First-principles data

crystal  symmetry  case  method  K_0 [GPa]
HgMgTe2  R3m  -  PET-OMat-S+D3(BJ) (machine-learned potential)  38
SnCuO2  P4mm  -  LDA  47
Al3PAsSb  P3m1  on the lattice of Ga3PAsSb  PET-OMat-S (machine-learned potential)  60
half-Heusler lithium zinc nitride  -  -  vdW-DF-C09  162